First-principles data

Zn₆S₅Te in #8, indium incorporated on the zinc sublattice (site 5 of 6), 1 in every 12 substituted
functional: PBE
lattice parameter a: 20.79 Å
unit-cell edge length b: 3.981 Å
unit cell dimension c: 6.871 Å
average bond length at the dopant site (4 nearest neighbors): 2.661 Å
per-atom volume change ΔV/V0: 3.709 %

Nb₂YLaO₈ in #5, neutral lanthanum on the niobium site (site 1 of 2), calculated in a cell of 24 atoms
functional: PBEsol
total spin magnetic moment of the cell: 2 μ_B
maximum spin magnetic moment on a single atom: 0.307 μ_B